Computed values

[r²SCAN] V2NiCu (P21/m): density = 7.67 g/cm³, energy above competing phases = 39 meV/atom, cohesive energy = 4.57 eV/atom, states at Fermi level = 0.77 per eV per atom
[r²SCAN+DMFT at 600 K with a fixed double counting, paramagnetic] monoclinic Al₈FeMo₂ (#12), double counting: fixed, bands: r2scan, kelvin: 600: paramagnet's gap by DMFT = 0.0 eV, paramagnet's largest lasting local moment along one axis by DMFT = 1.19 μB, largest instantaneous local moment along one axis by DMFT = 1.90 μB
[r²SCAN+U] orthorhombic MnGeBO₅ (#62): largest atomic moment = 3.31 μB, magnetisation = 0.00 T, lead of parallel spins over the best other order = -45 meV per magnetic atom
[a fit to the RPA's screening (on r²SCAN's bands)] monoclinic Cd₅Hg₃Tl₂Te₉ (#8): inverse range of the screening = 1.12 Å⁻¹
[r²SCAN+U+rVV10] Bi2CuCoO6 (Cm): density = 7.76 g/cm³
[r²SCAN+rVV10] trigonal Ga₁₃Se₆ (#147), spin-unpolarized: volume = 22.9 Å³ per atom
[r²SCAN] Nb3Mo2C (C2/m): formation energy = -0.31 eV per atom
[r²SCAN] monoclinic VCrSiO₄F (#15): largest atomic moment = 2.64 μB, magnetisation = 0.10 T, size of the spin polarisation at Fermi level = 59 %, lead of parallel spins over the best other order = -113 meV per magnetic atom
[HSE06] trigonal ZrScMgN₃ (#156): calculated least direct gap = 2.86 eV, calculated band gap with spin-orbit coupling = 1.86 eV
[r²SCAN] orthorhombic Mn₃V₂Ge (#65): largest atomic moment = 3.30 μB, magnetisation = 0.70 T, size of the spin polarisation at Fermi level = 77 %
[r²SCAN] tetragonal TiPdO₄(100) slab (#109): surface energy = 1.08 J/m²
[r²SCAN+rVV10] rhombohedral Sn₃Cu₂SiN₄ (#166): formation energy = 0.03 eV per atom